Computed values

Crystal, Case, Method, Remark, ¹⁷O C_Q [MHz], Electric field gradient asymmetry parameter
amorphous ternary oxide containing indium and gallium in a mole ratio of 1 to 5, "O atom (bonded to 1 In and 2 Ga; 3.33 Å from the defect) at interstitial H (charge +1; as a hydroxyl; nearest metals Ga at 2.3 Å, In at 2.6 Å, Ga at 2.7 Å, In at 2.9 Å and In at 2.9 Å)", r2SCAN, "such values missed their lab check; a learned potential made the glass; the sign means little, as η is near 1", 5.22, 0.96